Calculated properties

Ag8Al (I4/mmm), +1.5% biaxial strain in the (110) plane
functional: r²SCAN+SOC
electronic density of states near the Fermi level (within about 0.2 eV): 0.268 states/eV per atom
strain energy: 2.362 meV per atom
mean in-plane stress σ_∥ (positive = tensile): 1.244 GPa

YCo2Ag (P4/mmm), at the lattice parameters of ScCo2Ag
functional: HSE06
electronic density of states near the Fermi level (within about 0.2 eV): 0.304 states/eV per atom
spin polarisation of the electronic states near the Fermi level: -80.44 %
max. atomic spin moment m_s: 1.417 Bohr magnetons

LaCoAs (I41md)
functional: PBEsol
electronic density of states near the Fermi level (within about 0.2 eV): 0.996 states/eV per atom
spin polarisation of the electronic states near the Fermi level: -8.94 %
G_VRH: 40.71 GPa
Young's modulus E in the Hill approximation: 109.0 GPa
C11: 158.6 GPa
C12: 80.74 GPa

TaHfRu6 (P4/mmm)
functional: r2SCAN
electronic density of states near the Fermi level (within about 0.2 eV): 1.141 states/eV per atom

Ti3TaIr2 (Cmmm)
functional: WC
electronic density of states near the Fermi level (within about 0.2 eV): 0.582 states/eV per atom

InRu2Al3 (P4/mmm)
functional: HSE06
electronic density of states near the Fermi level (within about 0.2 eV): 0.177 states/eV per atom
G_VRH: 75.96 GPa
Young's modulus E in the Hill approximation: 191.9 GPa
C11: 303.1 GPa
C12: 102.5 GPa
C13: 96.74 GPa

ZrHfS3Te (P3m1), -0.5% biaxial strain in the (0001) plane
functional: OFR2
electronic density of states near the Fermi level (within about 0.2 eV): 0.244 states/eV per atom

Ni3Cu (I4/mmm)
functional: r²SCAN+rVV10
electronic density of states near the Fermi level (within about 0.2 eV): 0.839 states/eV per atom
avg. Fermi velocity v_F: 3.018 10⁵ m/s
spin polarisation of the electronic states near the Fermi level: -63.58 %
max. atomic spin moment m_s: 0.728 Bohr magnetons

In2Ga3AsBi4 (Imm2), at the lattice parameters of In2Ga3AsSb4
functional: EV93
electronic density of states near the Fermi level (within about 0.2 eV): 0.048 states/eV per atom

HfAg5 (P4/mmm)
functional: r²SCAN+rVV10
electronic density of states near the Fermi level (within about 0.2 eV): 0.522 states/eV per atom

Ga3SbNAs3 (Amm2)
functional: HSE06
electronic density of states near the Fermi level (within about 0.2 eV): 0.294 states/eV per atom

WCuAl4 (P4/mmm)
functional: WC
electronic density of states near the Fermi level (within about 0.2 eV): 0.413 states/eV per atom

La2PtAgZn4 (Amm2)
functional: r²SCAN+SOC
electronic density of states near the Fermi level (within about 0.2 eV): 0.515 states/eV per atom

YAlGa (P-6m2)
functional: LDA (VWN)
electronic density of states near the Fermi level (within about 0.2 eV): 0.504 states/eV per atom
avg. Fermi velocity v_F: 5.522 10⁵ m/s

BaAuInGe2 (I-4m2), at the lattice parameters of BaAuAgGe2
functional: LDA
electronic density of states near the Fermi level (within about 0.2 eV): 0.238 states/eV per atom

purple plague (AuAl2), (001) in-plane biaxial strain of +2.4%, no out-of-plane cell relaxation
functional: MN12-SX
electronic density of states near the Fermi level (within about 0.2 eV): 0.280 states/eV per atom
avg. Fermi velocity v_F: 11.95 10⁵ m/s

RuCu (P4mm)
functional: HSE12
electronic density of states near the Fermi level (within about 0.2 eV): 0.486 states/eV per atom

TaNbWMo (P4mm)
functional: LDA+SOC
electronic density of states near the Fermi level (within about 0.2 eV): 0.601 states/eV per atom
avg. Fermi velocity v_F: 7.130 10⁵ m/s

K (Im-3m), +1% biaxial strain in the (001) plane
functional: HISS
electronic density of states near the Fermi level (within about 0.2 eV): 0.671 states/eV per atom
avg. Fermi velocity v_F: 9.425 10⁵ m/s

La2Pd2PBiO2 (P4mm)
functional: HSE06
electronic density of states near the Fermi level (within about 0.2 eV): 0.354 states/eV per atom

Sc2Ni2Si (Immm), -0.75% biaxial strain in the (001) plane
functional: r2SCAN
electronic density of states near the Fermi level (within about 0.2 eV): 0.745 states/eV per atom
strain energy: 1.459 meV per atom
mean in-plane stress σ_∥ (positive = tensile): -1.997 GPa

Y3RhAl3Sn2 (P-62m)
functional: HSE12s
electronic density of states near the Fermi level (within about 0.2 eV): 0.219 states/eV per atom
G_VRH: 62.00 GPa
Young's modulus E in the Hill approximation: 150.4 GPa
C11: 143.8 GPa
C12: 47.14 GPa
C13: 58.76 GPa

delta-Sb2Te, under biaxial strain of +3% in the (0001) plane
functional: rev-vdW-DF2
electronic density of states near the Fermi level (within about 0.2 eV): 0.072 states/eV per atom
strain energy: 12.15 meV per atom
mean in-plane stress σ_∥ (positive = tensile): 2.022 GPa

Sc2SiGe (Amm2)
functional: PBEsol
electronic density of states near the Fermi level (within about 0.2 eV): 0.504 states/eV per atom
avg. Fermi velocity v_F: 4.410 10⁵ m/s
G_VRH: 68.65 GPa
Young's modulus E in the Hill approximation: 168.6 GPa
Hill-averaged Poisson ratio: 0.228
longitudinal sound velocity v_l (polycrystalline): 6.673 km s⁻¹